First-principles data

- RaO (P63/mmc), (11-20) surface, 7.8 Å film: r2SCAN electron affinity χ 0.7 eV
- In4GaAl2As7 (R3m), neutral point defect F_i, 42-atom supercell, elemental reference states: LDA (remark: doubtful: it includes the strain energy of another functional's geometry) formation enthalpy -2.5 eV
- Sc4ZrRh5 (P4/mmm): HSE06 (remark: doubtful: it includes the strain energy of another functional's geometry) formation energy -1.2 eV/atom
- La2NiAg (P21/m): HSE06 DOS near EF (about ±0.4 eV) 0.698 states/eV per atom
- Zr2Ta4C5Si (Pm), neutral point defect Va_C (site 1 of 5), 24-atom supercell, elemental reference states: PBEsol formation enthalpy 0.5 eV
- (010)-oriented GeSi3C3Sn surface (Amm2), 10.3 Å thick: r2SCAN+SOC (remark: doubtful) DOS near EF (about ±0.2 eV) 0.252 states/eV per atom
- (11-20)-oriented BaYPt2P2 surface (P-3m1), 4.1 Å thick: r2SCAN electron work function 3.4 eV
- Al3AsSb2 (I-4m2): r2SCAN+rVV10 atomic volume 27 A^3/atom
- Pd4CuSn (C2/m): HSE06 DOS near EF (about ±0.4 eV) 0.298 states/eV per atom
- 1T-zirconium(IV) telluride (P-3m1): LDA (VWN) DOS near EF (about ±0.4 eV) 0.320 states/eV per atom
- Ba3In3Ga2 (P63/mmc), neutral point defect N_i, 32-atom simulation cell: HISS DOS near EF (about ±0.4 eV) 0.365 states/eV per atom
- tetragonal lead(II) titanate (P4mm), point defect Sr_Pb, 1 of 8 replaced: HSEsol computed width of the largest electronic gap close to EF 2.828 eV, computed energy of the lowest unoccupied state relative to the highest occupied state 2.828 eV
- (100)-oriented Cs2CuAuCl6 surface (I4/mmm), 7.1 Å thick: r2SCAN ionization energy 6.2 eV
- GdPdSb, (10-10) slab, thickness of about 8 Å, with substitution of the outermost Pd by Ni: r2SCAN magnetic moment 2.3 Bohr magnetons per atom
- Y3PtPd2In3 (P31m), neutral point defect Va_Pd, 27-atom supercell, elemental reference states: SevenNet-l3i5 (machine-learned potential) formation enthalpy 1.9 eV
- TlCuS (P4/nmm), 2D sheet, thickness 1 layer: LDA computed lowest direct band-gap energy E_dir 0.893 eV
- Cd4S3Te (Cm), point defect Br_Te, 1 of 4 replaced: PBEsol substitutional energy -0.1 eV
- Pt3Cu4 (R3): r2SCAN+SOC DOS near EF (about ±0.4 eV) 0.625 states/eV per atom
- EuCuSb (P63/mmc), neutral point defect Sb_i, 24-atom simulation cell: WC net magnetic moment of the simulation cell (spin only) 55.02 μ_B, highest spin moment of any atom 6.654 μ_B
- Al4N3P (Pm), neutral point defect Va_N (site 2 of 3), 32-atom simulation cell: HSE06 (remark: doubtful) computed width of the largest electronic gap close to EF 0.545 eV, net magnetic moment of the simulation cell (spin only) 0.500 μ_B, highest spin moment of any atom 0.063 μ_B
- (11-20)-oriented NaMgCuF6 surface (P312), 10.3 Å thick: r2SCAN (remark: doubtful: the run may have ended in a false, metastable or unconverged electronic or spin state) E_surf 0.8 J/m²
- Nb2Pd (I4/mcm), (101) surface, 7.9 Å film: PET-MAD-S 1.6 (machine-learned potential) E_surf 2.3 J/m²
- YPd2Ge2 (I4/mmm): r2SCAN atomic volume 18 A^3/atom
- (110)-oriented V2MoCr surface (Fm-3m), 8.4 Å thick: PBEsol DOS near EF (about ±0.2 eV) 1.092 states/eV per atom
- In5BN3P3 (P3m1): r2SCAN formation energy 0.0 eV/atom
- (001)-oriented AgAl6 surface (I4/mmm), 13.7 Å thick: PBEsol computed Eg 0.0 eV
- W3Mo3Cr2N8 (P3m1): PBEsol bulk elastic modulus 383 GPa
- Nb5Cu (P4/mmm), (101) surface, 12.4 Å film: PBEsol E_surf 2.7 J/m²
- Co3Ni4Al7 (Pm), neutral point defect Co_Ni (site 1 of 4), 28-atom simulation cell: r2SCAN (remark: doubtful: the cells may be in different spin or electronic states, so their differences needn't come from the stated change) DOS near EF (about ±0.4 eV) 0.351 states/eV per atom
- Ta2RuAl3 (P63/mmc): SevenNet-0 (machine-learned potential) formation energy -0.5 eV/atom
- (10-11)-oriented tricopper germanide surface (P63/mmc), 12.2 Å thick: PBEsol+D3(BJ) computed Eg 0.0 eV
- ZrSnS4 (P1), Bi substituting for Sn (site 1 of 2), 1 in 4: r2SCAN+D3(BJ)-ATM substitutional energy 1.1 eV